Task: estimate the rev-vdW-DF2//r2SCAN+rVV10 result for the reaction ZrCp(NMe2)3 → Zr(C5H5)(NMe2)2* + NMe2* (dissociative adsorption) on adsorbate-free α-quartz SiO2(0001) slab capped by siloxane linkages (1.44 nm² supercell) (remark: r2SCAN+rVV10 missed its lab check on barriers; may be largely strain; the saddle may be that of another motion).
Answer: Ea (from the adsorbed state) 2.80 eV, transition-state energy relative to the separated reactants 2.17 eV and overall barrier height, max(Ej − Ei) over all states i and later states j 2.80 eV

Task: estimate the B2GP-PLYP-D3(BJ)//ωB97X-D3(BJ) result for the gas-phase DEA channel yielding YCl2⁻ and the 2-propyl radical from Y(iPr)Cl2 (remark: not checked against measurements).
Answer: thermodynamic energy threshold E_thr at 0 K 1.02 eV

Task: estimate the rev-vdW-DF2//r2SCAN+rVV10 result for the etch step *TaF3 + *F → TaF4(g) (the Ta is an adatom, and takes F from the terrace) on Ta(110) with 7.3 F per nm² on its terrace (1.23 nm² cell) (remark: not checked against measurements; the open-shell product is less sure).
Answer: energy change on desorption of the gaseous product 2.43 eV and desorption energy of the gaseous product from its lowest adsorbed form found 3.16 eV

Q: What does LAK on r2SCAN geometries give for an O atom (bonded to 1 In and 2 Zn at 1.88 to 2.07 Å) in a-In–Ga–Zn–O with cation ratio In:Ga:Zn = 1:3:2 (pristine, quenched model 8) (remark: such values missed their lab check; a learned potential made the glass)?
A: The ¹⁷O quadrupole coupling constant (C_Q) is 5.09 MHz.

Task: estimate the DD-PBE0 on HSE06 geometries result for Mg-site Ga complexed with Mg-site Ti in periclase (MgO) (charge -1, spin 1, about C2v symmetry, nucleus: Mg with 6 O at 2.10 to 2.15 Å, 2.87 Å from the atom with the most spin, mean of 4 alike) (remark: the isotropic part lacks core polarization).
Answer: ²⁵Mg isotropic hyperfine coupling constant 0.49 MHz and anisotropic ²⁵Mg hyperfine coupling constant b (A∥ = a + 2b) -0.24 MHz

Q: What does r2SCAN meta-GGA give for Si dangling-bond defect of the N_2O≡Si type near the interface of Si2N2O on Si(001) (3.5 Å into the amorphous Si2N2O from interface 1, total charge 0, reaction: Si• + HF → Si-F + H) (remark: one path at one site in one model; an end point may not be fully relaxed; not checked against measurements)?
A: The energy of the separated products relative to the separated reactants is -0.74 eV.

Q: What does r2SCAN meta-GGA give for Zr-site Sb in amorphous ZrB2 (site-averaged) (remark: not checked against measurements; a learned potential made the glass)?
A: The substitution energy relative to bulk Sb and bulk Zr is 4.11 eV.

Q: What does DD-RSH-CAM give for Al-site Ir in ScAl7N8 (Cm, No. 8) (atomically ordered alloy, substitution at the 2a Wyckoff site, 4 neighbouring N atoms, average site–N distance 1.91 Å) (remark: a charge may not be stable; the carriers may be the host's own)?
A: The most positive stable charge state is 3 e.

Q: What does RPBE + transition-state theory with a kT/h prefactor give for an O vacancy near the interface of amorphous Al2O3 on amorphous SiO2 (5.2 Å into the amorphous Al2O3 from interface 1, total charge 0, reaction: among the atoms of the O vacancy + H2, a step that breaks Al-O, Al-H, Al-H, Al-O, Al-H and Al-O and forms Al-O, Al-O, Al-O and Al-H) (remark: one path at one site in one model; a more direct path may be much lower; more than one step, with one saddle converged; not checked against measurements)?
A: The log10 of the forward rate constant (s⁻¹) from the ZPE-corrected barrier at 125 °C is 0.6 and the log10 of the forward rate constant (s⁻¹) from the ZPE-corrected barrier at 400 °C is 5.8.

Q: What does ωB97M-V//ωB97X-D3(BJ) give for the gas-phase ligand exchange ReF6 + AlH(CH3)2 → ReHF5 + Al(CH3)2F (remark: not checked against measurements; strong spin-orbit coupling is left out)?
A: The transition-state enthalpy at 298 K relative to the separated reactants, doublet path, step 2 of 2 is -134.6 kJ/mol.

Task: estimate the PBEsol ΔSCF on r2SCAN+rVV10 geometries result for a surface O atom (bonded to H and 2 Ti; level with the adsorbate-free surface's top heavy atom) beside reacted hexafluoroacetylacetone (enol) (split into C5HF6O2 (on Ti) and H (on O)) on bare rutile TiO2(110) (coverage 0.87 per nm²) (remark: its lab check passed, but had no case like this; other products may be lower).
Answer: O 1s BE (vs. E_vac of the adsorbate-free surface, one-point calibration to experiment) 537.23 eV and O 1s core-level shift with respect to the substrate line 1.11 eV

Q: What does rev-vdW-DF2 on r2SCAN+rVV10 geometries give for one H2 molecule in glassy LaAlO3 (at one cell's bottleneck, in a ring of 2 Al, 2 La and 4 O atoms, centred 1.79 Å from the nearest atom of the undisturbed glass, closest contact H to O 1.81 Å) (remark: not checked against measurements; a learned potential made the glass; for the intact gas, which may also react with the glass)?
A: The permeation energy barrier ΔE_perm (top of the easiest pathway through the glass, with the free gas as zero) is 1.25 eV and the percolation barrier for diffusion through the glass, measured from the deepest site is 1.26 eV.

Q: What does RPBE + transition-state theory with a kT/h prefactor give for a regular Si-O bond near the interface of HfO2/nitrided SiO2 on Si(001) (1.4 Å into the amorphous SiO2 from interface 2, the first interface of SiO2 with HfO2, total charge 0, reaction: among the atoms of Si-O + a free H atom, a step that breaks Hf-O and Hf-O and forms Hf-O, Hf-O, Hf-O and O-H) (remark: one path at one site in one model; a more direct path may be much lower; the path may cross electronic states; may include a change elsewhere in the stack; not checked against measurements)?
A: The log10 of the forward rate constant (s⁻¹) from the ZPE-corrected barrier at 125 °C is -0.1 and the log10 of the forward rate constant (s⁻¹) from the ZPE-corrected barrier at 400 °C is 5.5.

Q: What does r2SCAN meta-GGA give for a Ga atom (bonded to 4 O; 2.41 Å from the defect) at interstitial H (charge +1; as a hydroxyl; nearest metals Ga at 2.3 Å, Ga at 2.4 Å, Ga at 2.7 Å, Ga at 2.8 Å and In at 2.9 Å) in amorphous oxide of In and Ga in the atomic ratio 1:1 (remark: such values missed their lab check; a learned potential made the glass)?
A: The ⁷¹Ga quadrupolar coupling constant C_Q is -14.3 MHz and the η (EFG) is 0.68.

Q: What does r2SCAN molecular dynamics give for the recoil ejection of F from the surface of initially bare Al(100), then modified (added F: 3.1 per nm²) (kick along the outward normal to the F atom, which has 1 F-Al bond to the surface and is outermost, 1.27 nm² cell at 0 K) (remark: this method missed its lab check on differences between elements' cohesive energies; from the kinematics of one elastic head-on hit from behind, so not a sputtering threshold)?
A: The kinematic minimum of the He ion energy for producing the threshold recoil is 14.0 eV, the kinematic minimum of the Ne ion energy for producing the threshold recoil is 8.04 eV, the kinematic minimum of the Ar ion energy for producing the threshold recoil is 9.19 eV, the kinematic minimum of the Kr ion energy for producing the threshold recoil is 13.3 eV, the kinematic minimum of the Xe ion energy for producing the threshold recoil is 18.2 eV and the minimum electron kinetic energy needed to reach the recoil threshold is 65.4 keV.

Q: What does DD-PBE0 on HSE06 geometries give for C on O's site next to Nb on Hf's site in monoclinic HfO2 (P21/c) (charge -2, spin 1/2, on the O site with 4 Hf at a mean 2.20 Å, about C1 symmetry, nucleus: Hf with 6 O at 2.06 to 2.27 Å and 1 C at 2.20 Å, 3.43 Å from the atom with the most spin) (remark: hardly checked against measurements for such a metal; the isotropic part lacks core polarization)?
A: The isotropic component of the ¹⁷⁷Hf hyperfine tensor is 14.8 MHz and the dipolar ¹⁷⁷Hf hyperfine coupling constant T (A∥ = a_iso + 2T) is -0.59 MHz.